Calculated properties

Crystal	Symmetry	Theory	Result
Y$_2$Ta$_4$In$_3$C$_3$	No. 15	r2SCAN meta-GGA	maximum ρλ over the transport axes 54.6 ×10⁻¹⁶ Ω m²
cesium zinc phosphate (CsZnPO$_4$)	No. 62	r2SCAN meta-GGA	distance between the nearest phosphorus and oxygen atoms 1.52 angstrom; distance between the nearest zinc and oxygen atoms 1.91 angstrom; distance between the nearest cesium and oxygen atoms 3.14 angstrom